Simulation summary

crystal & space group & case & theory & remark & result \\
\hline
La4Se3S & Pm-3m & on the lattice of Lu4Se3S & DFT (r2SCAN) & - & mean density of states in a window of roughly ±0.2 eV centred on E$_{F}$ 0.414 states/eV per atom; Hill-averaged shear modulus G$_{H}$ 48.64 GPa; E$_{VRH}$ 135.5 GPa; C11 529.3 GPa; C12 52.48 GPa; C44 0.84 GPa \\
FeSi & Fm-3m & - & DFT (r2SCAN) & not the ground state & mean density of states in a window of roughly ±0.2 eV centred on E$_{F}$ 1.018 states/eV per atom; average Fermi velocity 4.585 10⁵ m/s; spin polarization near E$_{F}$ -49.02 %; maximum spin magnetic moment on a single atom 2.114 μ_B \\
CoGeNi$_{3}$Si$_{3}$ & Pm & +2% (010) biaxial strain & WC & - & mean density of states in a window of roughly ±0.2 eV centred on E$_{F}$ 0.303 states/eV per atom \\
PtAg & Pm & - & DFT (PBEsol) & - & mean density of states in a window of roughly ±0.2 eV centred on E$_{F}$ 0.596 states/eV per atom \\